First-principles data

At the r2SCAN+rVV10 level, the band of the C-C stretch of CH bonded to two C and Ru (mixed with the bend of CH bonded to two C and Ru; the higher in wavenumber of 2 such; 2 modes per cell) at the reacting site after the step RuCp2 → Ru(C5H5)* + C5H5* on bare W(110) surface (A_cell = 1.1 nm²) (remark: such values missed their lab check in r2SCAN+rVV10; the product may have lower forms) shows an ω_harm (intensity-weighted mean) of 1370 cm⁻¹ and an ω_harm (D in place of H) of 1334 cm⁻¹.